Simulation summary

Formula & Space group & Method & Remark & Result \\
\hline
Y₂RuGa₄Ge₂ & I4/mmm, #139 & DFT-r2SCAN & - & average volume per atom 19.4 Å3/atom \\
scheelite-type NaSmMo₂O₈ & I-4, #82 & DFT-HSE06 & - & D_calc 5.18 g/cc; decomposition energy ΔE_d (compound minus competing phases) -32 meV per atom \\
pyroxene-type BiGaO₃ & - & DFT-HSE06 & - & calculated energy band gap 3.10 eV \\
aluminum arsenite & R-3, #148 & PBE0 & without LO-TO splitting & highest-frequency Γ mode without LO–TO splitting 827 cm^-1 \\